According to transition-state theory on r2SCAN+rVV10, tricarbonyl(trimethylenemethane)ruthenium adsorbed on a full inhibitor layer of 3-hexyne (bound by hexyne + H* → C6H11*; 2.5 per nm²), less one molecule per cell, on amorphous HfO2 surface with an OH density of 6.7 nm⁻² (1.19 nm² surface unit cell) (remark: not checked against measurements; one patch of a glass that a learned potential made; with estimated vibrations) has a Arrhenius activation energy of molecular desorption (250 °C) of 0.67 eV, a log10 of the prefactor of molecular desorption in s⁻¹ (250 °C) of 17.6, a log10 of the rate constant of molecular desorption in s⁻¹ (150 °C) of 9.5, a log10 of the rate constant of molecular desorption in s⁻¹ (250 °C) of 11.1 and a log10 of the rate constant of molecular desorption in s⁻¹ (350 °C) of 12.1.

According to a mean-field microkinetic model on RPBE//rev-vdW-DF2 (worse than guessing on published processes), the thermal ALD cycle RuOF4 / purge / (CH3)3CNH2 / purge for Ru on Ru(0001) (doses: 10 Pa for 2 s then 100 Pa for 10 s, with 5 s purges) (remark: this model missed its lab check; etching; that may be false, as this functional puts deposition too far uphill; not yet steady; etching may be this functional's error) has a net Ru growth per cycle (400 °C) of -1.6 atoms/nm².

According to optB88-vdW//r2SCAN+rVV10, the reaction [C4H9S]* + Ru(tmm)(CO)3 → [C4H9S]Ru(tmm)(CO)2* + CO (Ru(tmm)(CO)3 = tricarbonyl(trimethylenemethane)ruthenium) at a full inhibitor layer of butanethiol (bound by BuSH + OH* → C4H9S* + H2O; 5.2 per nm²), less one molecule per cell, on amorphous InGaZnO4 with 6.9 OH per nm² (1.16 nm² cell) (remark: not checked against measurements; an unconfirmed saddle; one patch of a glass that a learned potential made; the slab has a lower form) has a transition-state energy (relative to the separated reactants) of 1.48 eV and an activation barrier (from the adsorbed state) of 2.13 eV.

At the r2SCAN on r2SCAN+rVV10 geometries level, adsorbed atomic O on α-quartz SiO2(0001) with a geminal silanol surface concentration of 9.7 × 10¹⁴ cm⁻² (coverage 0.70 × 10¹⁴ cm⁻²) (remark: at best metastable, as a reacted form is lower; a bond of the surface opens) shows a shift of the vacuum level by the adsorbate (relative to the adsorbate-free surface) of 0.12 eV.

According to ωB97M-V//r2SCAN+rVV10 with a CCSD(T) cluster correction, the reaction GeH4(g) + Cl* → H* + GeH3Cl(g) (exchange with a surface group; the two bonds swap partners) at a surface Si atom on Cl/Si(001)-(2×1) with ε∥ = −1.5% (surface cell area 2.29 nm²) (remark: not checked against measurements; includes a rearrangement after desorption) has a desorption energy of the gaseous product of 0.02 eV.

At the r2SCAN+rVV10 level, one Ar atom on free-standing graphene with a divacancy whose 4 rim atoms are replaced by O (at the vdW adsorption minimum) shows a distance from the sheet's mid-plane of 2.79 Å, a lateral distance from the defect's centre of 0.05 Å, a Bader charge of Ar of 0.00 e, a shortest distance from the guest Ar to the sheet's O of 3.36 Å, a shortest distance from the guest Ar to the sheet's C of 3.75 Å and a largest displacement of an atom of the sheet of 0.02 Å.

According to r2SCAN+rVV10, B2H6 on bare CoSi2(111) terminated by a Si-Co-Si trilayer (undissociated, 0.91 molecules/nm²) (remark: at best metastable, as a reacted form is lower in r2SCAN+rVV10) has a deformation energy of the surface of 0.00 eV, a deformation energy of the adsorbate of 0.00 eV, an interaction energy of the deformed adsorbate and surface of -0.24 eV and a nonlocal dispersion term of the adsorption energy of -0.17 eV.

At the r2SCAN+rVV10 level, monoclinic Hf0.5Zr0.5O2, space group P21/c, doped with yttrium (6.25% of cation sites) and containing 1.56% compensating oxygen vacancies (on a (111) polar-phase template at +1% epitaxial strain, in its own energetically favored orientation, one Hf15Zr15Y2O63 quasirandom configuration) (remark: not checked against measurements; the monoclinic phase is strongly distorted) shows a mean static permittivity (at fixed strain) of 32.1, a static permittivity normal to the film (at fixed strain, with its long axis at about 55° to the film's normal, its twofold axis at about 55° to the film's normal and the normal within its acute angle) of 27.3, a mean optical permittivity of 4.66, a lowest principal static permittivity (at fixed strain) of 17.8, a middle principal static permittivity (at fixed strain) of 26.3 and a highest principal static permittivity (at fixed strain) of 52.2.

According to ωB97M-V//r2SCAN+rVV10, Y(MeCp)3 adsorbed on hydroxylated α-Al2O3(0001), with 15.3 bridging OH per nm² (undissociated, 0.73 molecules/nm²) (remark: not checked against measurements) has an adsorption energy (negative if bound) of -1.06 eV.

According to transition-state theory on PBEsol, an Mo self-adatom at a close-packed step on Mo(110), Co impurities filling alternate edge positions (remark: the same calculation in r2SCAN+rVV10 missed its lab check on barriers; the added element's arrangement is assumed) has a rate per path of hopping on the terrace (25 °C) of 3.2 s⁻¹, a rate per path of hopping on the terrace (100 °C) of 750 s⁻¹, a rate per path of hopping on the terrace (250 °C) of 390000 s⁻¹ and a rate per path of hopping on the terrace (400 °C) of 1.2e+07 s⁻¹.